DFT results

r²SCAN run on Cu4Ti3O8 (P2/m) finished: net spin moment = 0.00 Bohr magnetons per atom
r2SCAN+U run on monoclinic Ni7Cu2O12 (C2/m) finished: G-modulus = 77 GPa, modulus of elasticity in tension = 199 GPa
r²SCAN run on Cr2NiIr3 (P-62m), (0001) surface finished: surface energy γ = 2.34 J/m²
r²SCAN run on triclinic TiMnCa2Sr2Ge2O12 (P1), (010) surface finished: surface energy γ = 1.26 J/m²
HSE06 run on triclinic VCu2O5 (P-1) finished: net spin moment = 0.00 Bohr magnetons per atom
r²SCAN run on tetragonal AlPt2Li (P4/mmm) finished: density = 13.17 g/cm³, formation energy with respect to competing phases = 15 meV atom⁻¹, atomization energy per atom = 5.13 eV/atom, D(EF) = 0.18 per eV per atom
r²SCAN run on cubic PdCo7 (Fm-3m) finished: G-modulus = 90 GPa, modulus of elasticity in tension = 234 GPa
harmonic phonons (r2SCAN, with PBEsol+U's Born charges) run on orthorhombic TiFe2K2O6 (C222_1) finished: r2SCAN wavenumber of the lowest Γ-point optical phonon (negative when imaginary) = -52 1/cm, r2SCAN wavenumber of the highest optical mode at Γ excluding the non-analytical term = 897 1/cm, lowest r2SCAN vibrational frequency among modes that double the unit cell (negative for an imaginary mode) = -57 1/cm, max. imag. phonon freq. (r2SCAN, listed as negative, 0 if none) = -57 1/cm, phonon cutoff frequency from r2SCAN = 900 1/cm
r2SCAN+rVV10 run on PtSi2P4 (P-3) finished: volume per atom = 18.6 Å³ per atom
r2SCAN+rVV10 run on monoclinic HfBiYO5 (P2_1), no spin finished: density = 8.24 g/cm³, atomization energy per atom = 6.56 eV/atom
r²SCAN run on Ag2HgZnCl4 (I-42m) finished: r2SCAN high-frequency relative permittivity = 3.65
r²SCAN run on rhombohedral OsTlO3 (R-3) finished: net spin moment = 0.00 Bohr magnetons per atom
r2SCAN+U+rVV10 run on orthorhombic SnCrF7 (Cmme) finished: largest local moment = 2.38 Bohr magnetons, saturation magnetization = 0.00 T, ferromagnetic stabilization energy relative to the lowest competing magnetic order = -1 meV per magnetic atom
r2SCAN+rVV10 run on monoclinic MoGe3P5 (P2_1/m) finished: volume per atom = 19.9 Å³ per atom
r²SCAN run on monoclinic Y2Sr3Sb4 (P2_1/m) finished: density = 4.92 g/cm³, formation energy with respect to competing phases = 69 meV atom⁻¹, atomization energy per atom = 3.90 eV/atom, D(EF) = 0.09 per eV per atom
r²SCAN run on trigonal MoSrSiO6 (P-31c) finished: net spin moment = 0.00 Bohr magnetons per atom